DFT results

Q: What does HSE06 on r2SCAN geometries give for an In atom (bonded to 6 O; 3.76 Å from the defect) at interstitial H (charge -1; as H on metal; nearest metals In at 1.9 Å, In at 2.2 Å, In at 2.5 Å, In at 3.4 Å and In at 3.6 Å) in In-Ga-Zn oxide (amorphous, 10:1:1 metal atomic ratio) (remark: such values missed their lab check, which had only other elements; a learned potential made the glass; usually not the lowest form at this charge; includes a lasting rearrangement of the glass)?
A: The QCC C_Q for In-115 is -152 MHz.

Q: What does r2SCAN give for a Sn dopant on a Zn site in zinc oxide (in the q = +2 charge state) (remark: such values missed their lab check, which had only other elements)?
A: The Zn 2p binding-energy shift from the defect-free crystal in the initial-state approximation (average of 10 atoms 3.3 Å from the defect center) is 1.01 eV.